{"compound": "SiC (polytype 4H, dopant Al, dopant concentration 10^19.5/cm³, growth temp. 1550 °C, anion share 1)", "method": "VASP (PBEsol)", "log10 of the hole concentration in cm⁻³": 18.75, "acceptor level measured from the valence-band edge [eV]": 0.160, "supersaturation in energy terms [eV]": -0.400}
{"compound": "Al₁₇Ga₂₉B₂N₄₈:C at a strain of −2%", "method": "HSE (32% exact exchange)", "E − E(unstrained binaries) [meV per cation]": 122}
{"compound": "ZrO2: monoclinic ZrO2 with 1 C and 2 Si added, and 2 Zr removed, structure 7b5706", "method": "Our DFT code (PBEsol)", "E_rel (start = 0) [eV]": -0.30}
{"compound": "Be-doped (10^19.65 cm⁻³) GaSb alloyed with 40% AlSb and grown at 700 °C with an anion share of 0.5", "method": "HSE (33% exact exchange) with PBEsol spin-orbit shift", "acceptor level measured from the valence-band edge [eV]": 0.0184}
{"compound": "CeThN3H", "space_group": "P3m1", "system": "(11-22) surface", "method": "r²SCAN+rVV10", "remark": "may be polar", "E_surf [J/m²]": 1.2}
{"compound": "Ga₂O₃ (gallium(III) oxide)", "space_group": "No. 164", "method": "r²SCAN+rVV10", "formation energy [eV per atom]": -2.0, "expt.": "Ga2O3 (C2/m): formation enthalpy -1080 kJ/mol (298 K)"}
{"compound": "Li-doped (10^19.3 cm⁻³) ZnTe alloyed with 10% CdTe and grown at 1000 °C with an anion share of 0.9", "method": "HSE (33% exact exchange) defect energies in mass action", "supersaturation in energy terms [eV]": -0.272}
{"compound": "Mo₂RuSe₄", "space_group": "No. 2", "system": "neutral vacancy on the Se sublattice", "method": "r²SCAN+rVV10", "total magnetic moment difference (cell with one vacancy minus perfect cell) [Bohr magnetons]": 0.00}
{"compound": "Br₂Se₂W₃", "space_group": "No. 2", "method": "r²SCAN+rVV10", "formation energy [eV per atom]": -0.4}
{"compound": "TiAl3-type Pd3In", "space_group": "I4/mmm", "system": "(100) surface", "method": "r²SCAN+rVV10", "E_surf [J/m²]": 1.8}
{"compound": "MoO₃ (molybdenum(VI) oxide)", "space_group": "No. 46", "method": "r²SCAN+rVV10", "net spin moment [Bohr magnetons per atom]": 0.0}
{"compound": "InAsO₄ (indium arsenate)", "space_group": "No. 13", "method": "HSE06 with spin-orbit coupling", "HSE06 band-gap energy (SOC included) [eV]": 3.18, "VBM spin splitting (HSE06) [meV]": 0.000, "Rashba parameter at the valence band maximum (HSE06) [eV Å]": 0.00, "CBM spin splitting (HSE06) [meV]": 0.000, "HSE06 conduction-band-edge Rashba constant [eV Å]": 0.00, "valley splitting at the valence band maximum (HSE06) [meV]": 0.000}